{"formula": "GeO8SiZn4", "sg": "No. 82", "xc": "PBE", "mean electron mass [m_e]": 0.30}
{"formula": "tetragonal O2Zr", "case": "[001], [100] shear strain component = +4.5%", "xc": "r2SCAN", "mean electron mass [m_e]": 0.86}
{"formula": "HfO6Zr2", "sg": "No. 164", "case": "pressure: 4 GPa", "xc": "GLLB-SC", "remark": "doubtful", "mean electron mass [m_e]": 1.16}
{"formula": "Ge2O6SnZr", "sg": "No. 160", "case": "(10-10) biaxial strain, ε = +1%", "xc": "LAK", "mean electron mass [m_e]": 0.75}
{"formula": "O2Ti", "sg": "No. 12", "case": "using the ZrO2 cell parameters", "xc": "LAK", "remark": "doubtful: a control may not isolate what it is meant to, or may not be quite as described", "mean electron mass [m_e]": 8.61, "lab value": "unstrained O2Ti (anatase, I41/amd): electron mass = 1 m_e (smallest effective mass, slightly oxygen-deficient)"}
{"formula": "K3Sb", "sg": "P63/mmc", "case": "at 1 GPa", "xc": "PBE", "mean electron mass [m_e]": 0.13}
{"formula": "CdTe2", "sg": "No. 205", "xc": "rSCAN", "mean electron mass [m_e]": 0.29}
{"formula": "Mo4SSeTe6", "sg": "No. 6", "case": "-1% strain applied along the [010] axis", "xc": "r2SCAN+D3(BJ)", "mean electron mass [m_e]": 0.87}
{"formula": "bütschliite C2CaK2O6", "xc": "LDA", "mean electron mass [m_e]": 1.07}
{"formula": "chalcopyrite BCuS2", "case": "biaxially strained by +2.4% in the (001) plane, cell otherwise fixed", "xc": "PBEsol", "mean electron mass [m_e]": 0.44}
{"formula": "MgSeTeZn", "sg": "No. 156", "xc": "GLLB-SC", "mean electron mass [m_e]": 0.14}
{"formula": "BaCaHfTiO6", "sg": "F-43m", "xc": "PBE", "mean electron mass [m_e]": 0.65}
{"formula": "CsRbGeBr3I3", "sg": "C2", "case": "on the lattice of CsRbSnBr3I3", "xc": "PBEsol", "remark": "doubtful: the gap is so narrow that the bands may be inverted", "mean electron mass [m_e]": 0.44}
{"formula": "InGa3S4", "sg": "P3m1", "xc": "PBE+D3(BJ)", "mean electron mass [m_e]": 0.18}
{"formula": "SnGeHf2O8", "sg": "Cmm2", "case": "at 6 GPa", "xc": "PBE", "mean electron mass [m_e]": 0.43}
{"formula": "O5WZr", "sg": "No. 6", "xc": "r2SCAN", "remark": "doubtful", "mean electron mass [m_e]": 0.77}
{"formula": "Ge3Si5", "sg": "No. 38", "case": "(100) biaxial strain, ε = +2%", "xc": "r2SCAN", "mean electron mass [m_e]": 0.20}
{"formula": "In2SSe", "sg": "No. 187", "xc": "PBE+D3(BJ)", "mean electron mass [m_e]": 0.09}
{"formula": "10H-CSi", "sg": "No. 156", "case": "uniaxial ε_[1-100] = +2%, ε⊥ = 0", "xc": "GLLB-SC", "mean electron mass [m_e]": 0.49, "lab value": "unstrained CSi (6H, P63mc): electron mass = 0.61 m_e"}
{"formula": "HfO5W", "sg": "No. 5", "case": "(100) biaxial strain, ε = +2.4%", "xc": "r2SCAN", "mean electron mass [m_e]": 2.28}
{"formula": "monoclinic wolframite NbO4Sc", "case": "(001) biaxial strain, ε = +2%", "xc": "PBEsol", "mean electron mass [m_e]": 1.67}
{"formula": "TiZrSi2O8", "sg": "I-4m2", "case": "on the lattice of HfZrSi2O8", "xc": "LDA", "remark": "doubtful", "mean electron mass [m_e]": 3.59}
{"formula": "Ga8GeO16Sn", "sg": "No. 2", "case": "(010) biaxial strain, ε = -1%", "xc": "r2SCAN", "mean electron mass [m_e]": 0.28}
{"formula": "Cd3Mg5S8", "sg": "No. 35", "xc": "PBEsol", "mean electron mass [m_e]": 0.22}
{"formula": "Hf3O8Si", "sg": "No. 25", "xc": "BLYP", "mean electron mass [m_e]": 0.55}
{"formula": "GeS4Y2", "sg": "No. 119", "xc": "LDA", "mean electron mass [m_e]": 0.35}
{"formula": "Bi2S3", "case": "two-dimensional crystal, +2% equibiaxial in-plane strain", "xc": "r2SCAN", "mean electron mass [m_e]": 0.16}
{"formula": "rock-salt BaO", "sg": "No. 225", "xc": "TPSS", "mean electron mass [m_e]": 0.50, "lab value": "BaO (phase not stated): electron mass = 0.86 m_e (500 to 700 K, polaron, Hall mobility)"}
{"formula": "AlLaMgO4", "sg": "No. 107", "xc": "LDA", "mean electron mass [m_e]": 0.36}
{"formula": "andalusite (Al2O5Si)", "xc": "mBJ", "mean electron mass [m_e]": 0.48}
{"formula": "CsF6KSn", "sg": "No. 156", "xc": "PBEsol", "mean electron mass [m_e]": 0.66}
{"formula": "AlBN4Y2", "sg": "No. 8", "xc": "PBE", "mean electron mass [m_e]": 0.36}